Simulation summary

| Compound | Space group | Case | Theory | Power reflection coefficient at 589 nm [%] | Refractive index n (λ = 589 nm) | Extinction coefficient at 589 nm | Refractive index n (λ = 193 nm) | Extinction coefficient at 193 nm |
|---|---|---|---|---|---|---|---|---|
| Ga4PBi3 | P-43m | cell parameters taken from Ga4AsBi3 | TASK | 35.64 | 3.129 | 1.548 | 1.186 | 2.222 |